- Ag1 Cs2 F6 Y1 (Fm-3m, #225), neutral yttrium antisite on the silver site (YAg), supercell of 40 atoms: LDA mean outward shift of the defect site's first shell of neighbours -0.145 Å, largest shift of a host atom 0.173 Å